Simulation summary

We ran PBEsol on ordered NiGe₀.₅Si₀.₅ [#26] and found that its ΔHf is -0.47 eV atom⁻¹.

When ordered ZrTa₀.₅Nb₀.₅O₄F [#3] is calculated with SevenNet-l3i5 (machine-learned potential), the ΔHf is -3.04 eV atom⁻¹.

We ran r²SCAN on CoAuIn₄ [#123] and found that its ΔHf is -0.10 eV atom⁻¹.

We ran rSCAN on CsRbLi4AsP [Pmm2] and found that its ΔHf is -0.65 eV atom⁻¹.

We ran HSE06 on V₅Pb [#65] and found that its ΔHf is 0.07 eV atom⁻¹.

We ran r²SCAN on Au₅GeSb [#123] and found that its ΔHf is 0.09 eV atom⁻¹.

We ran vdW-DF-cx on ZrTaGa₄Al₆ [#121] (remark: doubtful: it includes the strain energy of another functional's geometry) and found that its ΔHf is -0.19 eV atom⁻¹.

We ran PBEsol on NbCo2Cu [P4/mmm] and found that its ΔHf is -0.11 eV atom⁻¹.

We ran MACE-MPA-0 (machine-learned potential) on Sc2HfIr2 [P-3m1] and found that its ΔHf is -0.87 eV atom⁻¹.

When BaMgSn₂Te₄ [#10] is calculated with PET-OMAD-S (machine-learned potential), the ΔHf is -0.69 eV atom⁻¹.

When TiCu₄ZnAl₂ [#123] is calculated with HSE06, the ΔHf is -0.21 eV atom⁻¹.

We ran r²SCAN on NbSiSb [#129] and found that its ΔHf is -0.46 eV atom⁻¹.

When Mg₄NiCu [#97] is calculated with LDA, the ΔHf is -0.14 eV atom⁻¹.

We ran HSE06 on MnPtF6 [R-3] and found that its ΔHf is -2.06 eV atom⁻¹.

We ran MACE-MPA-0 (machine-learned potential) on LiSb₃O₄Cl₂ [#38] and found that its ΔHf is -1.53 eV atom⁻¹.

When CdCo₃O₄ [#115] is calculated with PBEsol (remark: not the ground state), the ΔHf is -0.69 eV atom⁻¹.

We ran LDA on SbAsS3 [Pmn21] (remark: doubtful: it includes the strain energy of another functional's geometry) and found that its ΔHf is -0.27 eV atom⁻¹.

We ran SevenNet-0 (machine-learned potential) on ordered Ga₀.₆Al₀.₄P₀.₄Sb₀.₆ [#160] and found that its ΔHf is -0.27 eV atom⁻¹.

When LiHg₂TlSe₃S [#8] is calculated with r²SCAN, the ΔHf is -0.50 eV atom⁻¹.

We ran PBEsol on CaAg₃Ga₂ [#65] and found that its ΔHf is -0.28 eV atom⁻¹.

We ran r2SCAN+D3(BJ) on ZnSeSC₂O₆F₆ [#146] and found that its ΔHf is -1.41 eV atom⁻¹.

We ran LDA on ordered PbSnTeS₀.₅Se₀.₅ [#8] (remark: doubtful: it includes the strain energy of another functional's geometry) and found that its ΔHf is -0.36 eV atom⁻¹.

We ran r²SCAN on KPdO6Br [P312] and found that its ΔHf is -0.32 eV atom⁻¹.

We ran r²SCAN on Pt₃Te₂ [#155] and found that its ΔHf is -0.26 eV atom⁻¹.